Simulation summary

ordered Sc0.5In0.5N (P-42_1m), 2/2 superlattice by GAM → onset energy of strong light absorption (abs. coeff. 10/μm) 2.671 eV, optical reflectance for 589 nm light 23.91 %, index of refraction at 589 nm 2.904, extinction coefficient κ (λ = 589 nm) 0.163, index of refraction at 193 nm 1.683, extinction coefficient κ (λ = 193 nm) 2.025
HfZrCu2Ga2 (P-3m1), 1/1 superlattice by HSE → ΔHf -0.45 eV/atom
Hf4ZrTiN2 (Cmmm), 1/1 superlattice by r²SCAN → density of states N(E) averaged over approximately EF ± 0.4 eV 0.556 states/eV per atom
Fr2ZnCdAs2 (P-6m2), 1 + 1 superlattice by r2SCAN-L → ΔHf -0.44 eV/atom
NiHgGa (P4_2/mmc) by PBEsol+DMFT → calculated E_gap 0.00 eV
MgAlGaSe4 (P222), 1/1 superlattice by HSEsol → calculated E_gap 2.32 eV
Ti6NbMoCu4 (Pmmm), 2/2 superlattice by GGA-PBEsol → volumetric mass density 6.869 g/cm3, average nearest-neighbour interatomic distance 2.650 Å, lattice parameter along the a axis 3.126 Å, unit-cell parameter b 8.927 Å, c-axis lattice parameter 12.65 Å, mean bond length at the Mo site for 14-fold coordination 2.842 Å
HfSb2 (P4/nmm) by r²SCAN → calculated E_gap 0.00 eV
ordered Ta0.5Nb0.5Pd3 (P2_1/m), 2/2 superlattice by SOGGA → ΔHf -0.49 eV/atom
LaYOs4 (F-43m), 1/1 superlattice by HISS → density of states N(E) averaged over approximately EF ± 0.4 eV 0.733 states/eV per atom
SrO2 (C2/c) by GGA-PBEsol (remark: doubtful) → hole effective mass mh* harmonically averaged over directions 1.693 m_0
SnSeS (I2_12_12_1), 1/1 superlattice by r²SCAN → CBM effective mass 0.31 m_0
TaMo3 (P4/mmm) by MACE-MPA-0 (machine-learned potential) → ΔHf -0.11 eV/atom
CeAuGe (P6_3mc) by r²SCAN → net magnetization 0.33 μB per atom
Fe2In (P-3m1) by GGA-PBEsol → lattice parameter along the a axis 4.219 Å, c-axis lattice parameter 2.729 Å, volumetric mass density 8.942 g/cm3, average nearest-neighbour interatomic distance 2.553 Å, mean bond length at the In site for 14-fold coordination 2.791 Å
PtPdSi (P4/nmm) by LDA → calculated E_gap 0.00 eV
ReSTe (F-43m) by rSCAN (remark: doubtful: it includes the strain energy of another functional's geometry) → ΔHf -0.45 eV/atom
TiNbPd4Al2 (P-6m2), 1/1 superlattice by optB88-vdW → density of states N(E) averaged over approximately EF ± 0.4 eV 0.661 states/eV per atom
Ba2CPNI2 (Cm) by TASK → onset energy of strong light absorption (abs. coeff. 10/μm) 3.887 eV, optical reflectance for 589 nm light 10.42 %, index of refraction at 589 nm 1.954, extinction coefficient κ (λ = 589 nm) 0.000, index of refraction at 193 nm 1.908, extinction coefficient κ (λ = 193 nm) 0.506
U2BiSbTe2 (P-4m2), 1/1 superlattice by TM (remark: doubtful: it includes the strain energy of another functional's geometry) → ΔHf -0.58 eV/atom
Pt2B (P4/mmm) by MACE-MPA-0 (machine-learned potential) → volume 13.1 A^3/atom
ordered Al0.5Ga0.5Te (P4/nmm), 2/2 superlattice by SevenNet-0 (machine-learned potential) (remark: doubtful: it relaxed to a cell whose proportions differ from the given one's by over 8%) → ΔHf -0.23 eV/atom
PbAt2, two-dimensional (2D) nanosheet, parallel bilayer, At-on-Pb stacking by r2SCAN+rVV10 → bilayer binding energy 0.201 J m-2
Hf2TaNbCr8 (P-4m2), 1 + 1 superlattice by MACE-MPA-0 (machine-learned potential) → bulk modulus K 203 GPa
Ga4AsPSb2 (C2/m), 1/1 superlattice by MACE-MPA-0 (machine-learned potential) → bulk modulus K 54 GPa
CoCuAuNi2 (P4mm), 1/1 superlattice by MACE-MPA-0 (machine-learned potential) → bulk modulus K 157 GPa
SrPt2GeSi (P4/nmm) by HSE (remark: doubtful: it includes the strain energy of another functional's geometry) → ΔHf -0.94 eV/atom
HfFeIrAl (F-43m) by PET-OMat-S (machine-learned potential) → G_Hill 100.2 GPa, Hill-averaged Young's modulus 256.6 GPa, elastic stiffness c11 340.2 GPa, elastic stiffness c12 121.9 GPa, elastic stiffness c44 94.65 GPa, Γ-point frequency of the computational cell's topmost phonon branch 281.8 cm⁻¹
Nb2NiRu (Pmmm), 3/3 superlattice by SG4 → calculated E_gap 0.00 eV
Sr2AgMg (P21/m) by r2SCAN+D3(BJ) → density of states N(E) averaged over approximately EF ± 0.4 eV 0.755 states/eV per atom
Zr4MnFeZn2 (P4/mmm), 1/1 superlattice by GGA-PBEsol → optical reflectance for 589 nm light 55.28 %, index of refraction at 589 nm 3.360, extinction coefficient κ (λ = 589 nm) 3.324, index of refraction at 193 nm 1.147, extinction coefficient κ (λ = 193 nm) 2.182
In2Ga2P2AsSb (C2), 3/3 superlattice by HSE → volume 25.5 A^3/atom